Simulation summary

EtOH adsorbed on Ge(100)-(2×1), with one SH and one H on each dimer, and every SH on the same side of the row, coverage 0.78 per nm², intact | r2SCAN+rVV10 | net Bader charge on the adsorbate -0.01 e | vacuum level shift on adsorption -0.31 eV
clean (0001) surface of β-Si3N4, C atom (in C2H8NSi; bonded to 3 H and N; one of 2 alike) of reacted SiH3(NMe2) (split into C2H8NSi (on N and Si) and H (on Si)), adsorbate coverage of 0.67 per nm² | r2SCAN on r2SCAN+rVV10 geometries (remark: the surface is metastable, as it has a lower form; other products may be lower) | Bader charge of C (ground state) 0.21 e | Bader charge of C (with the core hole, counting its charge) -0.81 e | adsorbate's gain of Bader electrons with the core hole (which overstates the charge transfer) 0.16 | range of the initial-state C 1s shifts over the like atoms (highest less lowest) 0.21 eV
bare C54-TiSi2(001), N atom (bonded to 2 C and Ta) of intact adsorbed Ta(NtBu)(NEt2)3, coverage 0.64 per nm² | RPBE ΔSCF on r2SCAN+rVV10 geometries (remark: its lab check passed, but had no case like this; the thin slab distorts; the surface is metastable, as it has a lower form; partly dissociated, with a bond stretched by over 18%; at best metastable, as a reacted form is lower; a bond of the surface opens; a charge-transfer final state, so the main line may lie higher) | core-level N 1s binding energy (from the Fermi level, calibrated to one measured line) 397.98 eV
dicopper oxide (Cu2O) (Pn-3m), H_i, charge +1, Cs symmetry, local vibrational mode: the highest of 6 found about its light atoms, mainly a stretch of O-H | HSE06 at r2SCAN's lattice (remark: the structure may be metastable in r2SCAN) | harmonic wavenumber 3616 cm-1
rhombohedral lanthanum aluminum oxide, H_i-Ca_La pair, charge 0, C1 symmetry, local vibrational mode: the 2nd highest of 3, a bend or wag of H across its bond to O | PBEsol at r2SCAN's lattice | harmonic wavenumber 1096 cm-1
surface reaction RuHF4(ads) + H(ads) → RuF4(ads) + H2(ads) on Al/Ru-terminated RuAl(110) | r2SCAN+rVV10//rev-vdW-DF2 (remark: the same calculation in rev-vdW-DF2 missed its lab check; only an estimate, as no saddle converged; the slab's lower magnetic state isn't used) | activation barrier from the separately adsorbed reactants 1.26 eV
the gas-phase protolysis SiClI2CH3 + HI → SiClI3 + CH4 | transition-state theory with Eckart tunneling on ωB97M-V//ωB97X-D3(BJ) (remark: this method missed its lab check on rates) | log10 of the rate constant in cm³ molecule⁻¹ s⁻¹ (100 °C, high-pressure limit) -44.7 | log10 of the rate constant in cm³ molecule⁻¹ s⁻¹ (200 °C, high-pressure limit) -38.3 | log10 of the rate constant in cm³ molecule⁻¹ s⁻¹ (300 °C, high-pressure limit) -34.1 | log10 of the rate constant in cm³ molecule⁻¹ s⁻¹ (400 °C, high-pressure limit) -31.1
amorphous oxide with a metal composition of In:Ga:Zn = 4:2:3, metal with the most spin at an O vacancy holding one H (charge 0; with one electron trapped on metals) | LAK on r2SCAN geometries (remark: not checked against measurements; a learned potential made the glass; the isotropic part lacks core polarization; such forms are almost never the stable ones; most sites may ionize in a larger cell; some sites have a separate and much higher structure than the next lower charge's) | isotropic ¹¹⁵In hyperfine coupling (mean over 8 sites where that is In) 4058 MHz | isotropic ¹¹⁵In hyperfine coupling (lowest of 8 sites where that is In) 2249 MHz | isotropic ¹¹⁵In hyperfine coupling (highest of 8 sites where that is In) 7033 MHz | scatter (1σ) of the isotropic ¹¹⁵In hyperfine coupling (over 8 sites where that is In) 1752 MHz | isotropic ¹¹⁵In hyperfine coupling (mean over the 3 sites where it's bonded to 3 O) 5181 MHz | isotropic ¹¹⁵In hyperfine coupling (mean over the 3 sites where it's bonded to 4 O) 3851 MHz
CH3C(CH)NC(CH2)NC(CH2)CH3* dissociating to CH3C(CH)NC(CH2)NC(CH2)CH2* + H* on Al/Cu-terminated η2-CuAl(001) (b < c < a) | optB88-vdW//rev-vdW-DF2 (remark: the same calculation in rev-vdW-DF2 missed its lab check) | activation barrier from the adsorbed reactant 1.05 eV
rutile titania, Mg_Ti-Al_Ti pair, charge -3, atom: Mg with 6 O at 2.03 to 2.07 Å, part of the defect | r²SCAN | Bader charge of Mg (ground state) 1.69 e
Ga-Zn-O in the amorphous phase (Ga:Zn at. ratio 5:1), O atom (bonded to 1 Ga and 2 Zn; 3.78 Å from the defect) at interstitial H (charge -1; as a hydroxyl; nearest metals Ga at 2.5 Å, Ga at 2.5 Å, Ga at 2.5 Å, Zn at 2.6 Å and Ga at 3.2 Å) | r²SCAN (remark: such values missed their lab check; a learned potential made the glass; metals trap two of the electrons) | quadrupole coupling C_Q of ¹⁷O 5.26 MHz | field-gradient asymmetry η 0.45
4H-carborundum, C_i-Ga_Si pair, 4H polytype, charge +1, on the Si site with 4 C at 1.89 to 1.90 Å and the C site with 4 Si at 1.89 Å, atom: C with 1 C at 1.25 Å, 1 Si at 1.80 Å and 1 Ga at 2.07 Å, part of the defect | r2SCAN ΔSCF (remark: such values missed their lab check; less sure, as charge may have moved towards the hole) | core-level C 1s binding-energy shift (relative to the mean over C's sites in the perfect crystal) 1.96 eV | final-state (screening) part of the C 1s shift (relative to the mean over C's sites in the perfect crystal) -0.48 eV
(101) surface of α-cristobalite SiO2 with a single-silanol density of 4.9 nm⁻², O atom (in H5O3Si2; bonded to H and O; accepting an H bond from O, donating an H bond to O) of the adsorbed product of the step O-SiH2(SiH3)* + O3 → O-SiH(SiH3)(OOOH)* (earlier: Si3H8 binds at O-H and loses SiH3 as SiH4), adsorbate coverage of 0.61 per nm² | r2SCAN ΔSCF on r2SCAN+rVV10 geometries (remark: not checked against measurements; the product may have lower forms; less sure, as electrons probably drifted into a level that the hole pulls down) | core-level O 1s binding-energy shift (relative to O bonded to O in gaseous O3) -2.36 eV | final-state (screening) part of the O 1s shift (relative to O bonded to O in gaseous O3) -1.38 eV
gas-phase protolysis Ti(N(CH3)2)3Cp + N2H4 → Ti(N(CH3)2)3(NH2NH) + CpH | PBE0-D3(BJ)//ωB97X-D3(BJ) (remark: the same calculation in ωB97M-V missed its lab check on transition metals' reaction enthalpies) | reaction enthalpy at 298 K 42.4 kJ/mol
yttrium- and tungsten-codoped HfO2, space group Pbcn (No. 60), cation-site fractions 6.25% Y and 3.12% W, zero external stress, random alloy modelled by one Hf29Y2WO64 SQS | r2SCAN+rVV10 | effective coordination number of Y 5.8 | mean bond length of Y 2.220 Å | effective coordination number of Hf 5.8 | mean bond length of Hf 2.079 Å | effective coordination number of W 5.6 | mean bond length of W 1.915 Å
gaseous HfMe(NMe2)2, name: bis(dimethylamido)(methyl)hafnium | binary-encounter-Bethe (BEB) theory on G0W0 levels//ωB97X-D3(BJ) (remark: not checked against measurements) | total electron-impact ionization cross section at 50 eV 25.9 Å² | total electron-impact ionization cross section at 70 eV 26.9 Å² | total electron-impact ionization cross section at 100 eV 25.8 Å² | total electron-impact ionization cross section at 200 eV 20.1 Å² | total electron-impact ionization cross section at 500 eV 11.7 Å² | total electron-impact ionization cross section at 1000 eV 7.03 Å²
clean monoclinic ZrO2(-111) surface, surface Zr atom (bonded to 6 O, and to F of the adsorbate; 1.1 Å below the adsorbate-free surface's top heavy atom) beside intact adsorbed XeF2, adsorbate coverage of 0.75 per nm² | r2SCAN ΔSCF on r2SCAN+rVV10 geometries (remark: its lab check passed, but had no case like this; its calibration, in a metal, may not carry over; at best metastable, as a reacted form is lower; less sure for a transition metal in a compound) | core-level Zr 3d5/2 binding energy (from the vacuum level of the adsorbate-free surface, calibrated to one measured line) 187.04 eV
amorphous HfO2 with 6.7 OH per nm², then modified (added HF: 6.7 per nm²), recoil ejection of H2O from the surface, centre-of-mass kick of H2O away from the surface along its normal, H2O not covalently bonded, H uppermost, 1.19 nm² cell, 0 K | PBEsol on r2SCAN geometries (remark: not checked against measurements; a learned potential made the glass) | frozen-atom removal energy (to take neutral H2O far away with every atom frozen) 1.13 eV
hybrid organosilica glass (SiCOH) with CH2 substituted for one in four bridging oxygens (simulation cell Si32C16O48H32), reaction Si-C + CH3OH → Si-OCH3 + H-C of one molecule with one Si-C bond, one typical bond, r = 1.86 Å, θ(Si–C–X) = 108°/110°/118°, nearest neighbors of attacked Si: 2 O and 2 C, of leaving C: 2 H and 2 Si | r2SCAN on r2SCAN+rVV10 geometries (remark: not checked against measurements; the glass is a bond-switching model) | energy of the molecule beside the bond before it reacts (relative to the free gas and the empty glass) -0.34 eV
bixbyite In2O3 (Ia-3), Ca on In's site, on the In site with 6 O neighbours at a mean 2.18 Å, net spin 1 μB at charge 0 and 0 μB at charge -1 | HISS (remark: the same atoms are lower as another defect) | mass-weighted displacement ΔQ between the charge states (0/-1) 3.56 amu^½ Å | largest displacement of an atom between the charge states (0/-1) 0.28 Å
diamond cubic Si (Fd-3m), Ga on Si's site next to interstitial Cr, charge +1, spin 2, about Cs symmetry, nucleus: Cr with 1 Ga at 2.46 Å and 9 Si at 2.52 to 2.82 Å, part of the defect and with the most spin | HSE06 (remark: transition-metal guests' couplings missed their lab check; the orbital term is left out, and may be large) | principal ⁵³Cr hyperfine value (smallest in size) 11.4 MHz | principal ⁵³Cr hyperfine value (middle in size) 20.7 MHz | principal ⁵³Cr hyperfine value (largest in size) 21.0 MHz | core-polarization part of the isotropic ⁵³Cr hyperfine coupling 49.5 MHz
tetragonal (P42/nmc) Hf0.5Zr0.5O2 with Sn on 6.25% of the cation sites, clamped to the polar phase's (001) plane at -2% biaxial strain, in its own lowest orientation, one quasi-random Hf15Zr15Sn2O64 cell | r2SCAN+rVV10 (remark: this method missed its lab check) | energy relative to the polar Pca21 film 43.9 meV per formula unit
gas-phase reaction of Mo(C6H6)(CO)2 with H2O giving the oxidative-addition product MoH(C6H6)(OH)(CO)2 | ωB97X-D3(BJ) (remark: the path may end in a higher isomer of the product) | Hirshfeld charge on the Mo in the product 0.36 e
In-Zn-O in the amorphous phase (In:Zn at. ratio 5:1), O atom (bonded to 2 In and 2 Zn; 2.93 Å from the defect) at an O vacancy holding two H (charge 0; as two H on metals; the missing O was bonded to 3 In; nearest metals In at 2.0 Å, In at 2.3 Å, In at 2.5 Å, Zn at 2.9 Å and In at 3.4 Å) | r²SCAN (remark: not checked against measurements; a learned potential made the glass; with the core hole its sign may differ) | initial-state O 1s binding-energy shift (relative to its element's mean in the defect-free film) -0.09 eV | initial-state O 1s binding-energy shift (relative to the same atom without the defect) 0.09 eV